La1 O8 V2 Y1 (space group No. 119) was studied in PBEsol (remark: doubtful), where its hole mass (harmonic mean over directions) equals 1.515 m_e.

Within AM05, Ba2 Ca1 Mg1 Se4 (space group No. 10) is found to have a hole mass (harmonic mean over directions) of 0.391 m_e.

Cs1 P1 Zn1 (space group No. 187) was studied in PBEsol, where its hole mass (harmonic mean over directions) equals 0.244 m_e, its shear modulus (Hill average) equals 25.43 GPa, its Young's modulus (Hill average) equals 62.69 GPa, its elastic constant C11 equals 100.8 GPa and its elastic constant C12 equals 30.91 GPa.

Cd2 Hg2 S1 Se2 Te1 (space group No. 5) was studied in HISS+SOC, where its hole mass (harmonic mean over directions) equals 0.185 m_e and its energy of mixing from Cd4SSe2Te and Hg4SSe2Te in the I-42m structure equals 0.521 meV/atom.

Within OFR2, Ba1 N1 Na1 (space group No. 107) is found to have a hole mass (harmonic mean over directions) of 0.574 m_e.

S1 Se3 Si2 (space group No. 5) was studied in r²SCAN, where its hole mass (harmonic mean over directions) equals 1.018 m_e, its highest zone-centre vibration of the computed cell equals 503.0 cm⁻¹ and its energy of mixing from SiS2 and SiSe2 in the I-42d structure equals 5.443 meV/atom.

Ba2 S1 Se2 (space group No. 2) was studied in r²SCAN, where its hole mass (harmonic mean over directions) equals 1.196 m_e, its shear modulus (Hill average) equals 15.26 GPa, its Young's modulus (Hill average) equals 40.43 GPa, its highest zone-centre vibration of the computed cell equals 247.7 cm⁻¹, its Poisson's ratio (Hill average) equals 0.324 and its longitudinal speed of sound in a polycrystal equals 3.552 km/s.

Within r²SCAN, BaSrPBr (space group R3m) (remark: doubtful) is found to have a hole mass (harmonic mean over directions) of 2.026 m_e.

Within TM, RbK2NaI4 (space group P2/m) is found to have a hole mass (harmonic mean over directions) of 0.994 m_e.

Be1 Te5 Zn4 (space group No. 119) was studied in PBEsol, where its hole mass (harmonic mean over directions) equals 0.223 m_e, its shear modulus (Hill average) equals 26.42 GPa, its Young's modulus (Hill average) equals 67.84 GPa, its elastic constant C11 equals 92.69 GPa and its elastic constant C12 equals 23.32 GPa.

Au1 Li1 O2 (space group No. 63) was studied in r²SCAN (remark: doubtful), where its hole mass (harmonic mean over directions) equals 1.898 m_e.

Within TASK, CsInO2 (space group R-3m) (remark: doubtful) is found to have a hole mass (harmonic mean over directions) of 1.139 m_e.

Within vdW-DF2, Na2 O1 Pb1 Te1 (space group No. 123) is found to have a hole mass (harmonic mean over directions) of 0.140 m_e, a shear modulus (Hill average) of 22.57 GPa, a Young's modulus (Hill average) of 56.80 GPa, an elastic constant C11 of 63.18 GPa and an elastic constant C12 of 29.63 GPa.

Mg5 S2 Se1 Te2 (space group No. 160) was studied in r2SCAN+D3(BJ)-ATM, where its hole mass (harmonic mean over directions) equals 0.538 m_e.

Within r2SCAN+D3(BJ), Cs1 Cu1 Na4 O2 Se1 (space group No. 123) (remark: doubtful) is found to have a hole mass (harmonic mean over directions) of 0.715 m_e.

Within r²SCAN, Ga1 Ge1 Na1 Se4 (space group No. 82) is found to have a hole mass (harmonic mean over directions) of 0.768 m_e and a highest zone-centre vibration of the computed cell of 283.6 cm⁻¹.

Ga4PAsSb2 (space group Amm2) was studied in HSE06, where its hole mass (harmonic mean over directions) equals 0.118 m_e.

Ca1 Sn2 Te3 (space group No. 164) was studied in rev-vdW-DF2, where its hole mass (harmonic mean over directions) equals 0.140 m_e.

Within HSE06, CaZrO3 (space group R-3) (remark: doubtful) is found to have a hole mass (harmonic mean over directions) of 2.375 m_e.

Mg2 S4 Th1 (space group No. 65) was studied in PBEsol, where its hole mass (harmonic mean over directions) equals 0.793 m_e, its shear modulus (Hill average) equals 26.94 GPa, its Young's modulus (Hill average) equals 68.14 GPa, its Poisson's ratio (Hill average) equals 0.265 and its longitudinal speed of sound in a polycrystal equals 4.387 km/s.

Within PBEsol, F6 Pd1 Sr1 (space group No. 148) (remark: doubtful) is found to have a hole mass (harmonic mean over directions) of 3.964 m_e.

BaPdTe (space group I41md) was studied in PBEsol (remark: doubtful), where its hole mass (harmonic mean over directions) equals 0.436 m_e.

Bi1 Ca1 O6 Sb1 Ti1 (space group No. 146) was studied in r2SCAN+D3(BJ)-ATM, where its hole mass (harmonic mean over directions) equals 4.425 m_e and its highest zone-centre vibration of the computed cell equals 680.7 cm⁻¹.

Within SOGGA, Cl1 Na2 O6 Sc1 (space group No. 148) is found to have a hole mass (harmonic mean over directions) of 2.725 m_e, a shear modulus (Hill average) of 80.04 GPa, a Young's modulus (Hill average) of 201.8 GPa, an elastic constant C11 of 258.2 GPa and an elastic constant C12 of 92.96 GPa.